* SnSi2 [I4/mmm, no. 139]: MACE-MPA-0 (machine-learned potential) average volume per atom 19.8 Å³/atom
* Zn3SSeTe [P3m1]: PBE average volume per atom 24.3 Å³/atom